Simulation summary

ZrTi4Ni2 in Cmmm | DFT (r2SCAN) | number of 4d electrons per zirconium atom in filled states: 3.1 | E_F-referenced center of mass of the occupied Zr 4d partial DOS: -1.60 eV | number of 3d electrons per titanium atom in filled states: 3.0 | E_F-referenced center of mass of the occupied Ti 3d partial DOS: -1.39 eV | number of 3d electrons per nickel atom in filled states: 8.8 | E_F-referenced center of mass of the occupied Ni 3d partial DOS: -2.59 eV
AgPtTeO6 in C2/c | DFT (r2SCAN) | number of 5p electrons per tellurium atom in filled states: 1.3 | tellurium 5p band centre (filled states only, valence band top at zero): -6.26 eV | number of 2p electrons per oxygen atom in filled states: 4.9 | oxygen 2p band centre (filled states only, valence band top at zero): -3.71 eV
K2CdTe2 in Ibam | r²SCAN+rVV10 | number of 3p electrons per potassium atom in filled states: 6.0 | potassium 3p band centre (filled states only, valence band top at zero): -13.68 eV | number of 4d electrons per cadmium atom in filled states: 10 | cadmium 4d band centre (filled states only, valence band top at zero): -8.07 eV | number of 5s electrons per tellurium atom in filled states: 1.9 | tellurium 5s band centre (filled states only, valence band top at zero): -9.86 eV
rhombohedral AgTaO3 in R3c, #161 | DFT (r2SCAN) | number of 4d electrons per silver atom in filled states: 9.9 | silver 4d band centre (filled states only, valence band top at zero): -1.24 eV | number of 5d electrons per tantalum atom in filled states: 2.3 | tantalum 5d band centre (filled states only, valence band top at zero): -4.59 eV | number of 2p electrons per oxygen atom in filled states: 5.0 | oxygen 2p band centre (filled states only, valence band top at zero): -3.14 eV